Simulation summary

Compound, Space group, Case, Theory, Remark, Result
Au1 Ir1 Mg4 Rh1 Ru1, "P2/m, #10", -, mBEEF, -, density of electronic states g(E) within roughly 0.4 eV on either side of the Fermi level 0.665 states/eV per atom
Rh3 W1, "P6₃/mmc, #194", "gallium atom occupying a tungsten lattice site, doped with 8.33% gallium", TASK, -, density of electronic states g(E) within roughly 0.4 eV on either side of the Fermi level 0.652 states/eV per atom
Ir1 Mn1 Ni1 V1, "Pmmm, #47", "neutral nickel vacancy, supercell size: 32 atoms", GGA-PBEsol, doubtful, density of electronic states g(E) within roughly 0.4 eV on either side of the Fermi level 0.877 states/eV per atom; spin polarisation near the Fermi level -6.01 %; M_tot per cell 12.21 Bohr magnetons; maximum site-projected spin moment 2.155 Bohr magnetons
VSnSe4, C2/m, -, EV93, -, density of electronic states g(E) within roughly 0.4 eV on either side of the Fermi level 0.430 states/eV per atom; spin polarisation near the Fermi level 58.94 %; maximum site-projected spin moment 1.282 Bohr magnetons
Co12 Ir11 Ni1 W8, "Cmm2, #35", -, r²SCAN, -, density of electronic states g(E) within roughly 0.4 eV on either side of the Fermi level 0.544 states/eV per atom; spin polarisation near the Fermi level 8.28 %; maximum site-projected spin moment 1.481 Bohr magnetons
Mg3Sc4Rh, P4/mmm, -, r²SCAN+D3(BJ)-ATM, -, density of electronic states g(E) within roughly 0.4 eV on either side of the Fermi level 0.761 states/eV per atom; spin polarisation near the Fermi level 10.80 %; maximum site-projected spin moment 0.308 Bohr magnetons
rutile-type IrO₂, -, "rhenium atom occupying an iridium lattice site, 1/8 substitution", r²SCAN+SOC, -, density of electronic states g(E) within roughly 0.4 eV on either side of the Fermi level 0.419 states/eV per atom; maximum site-projected spin moment 0.865 Bohr magnetons; maximum absolute local orbital moment 0.035 Bohr magnetons
TaIrCo4, F-43m, "neutral Ir vacancy, 24-atom cell", GGA-PBEsol, -, density of electronic states g(E) within roughly 0.4 eV on either side of the Fermi level 1.374 states/eV per atom; spin polarisation near the Fermi level -45.25 %; M_tot per cell 19.53 Bohr magnetons; maximum site-projected spin moment 1.280 Bohr magnetons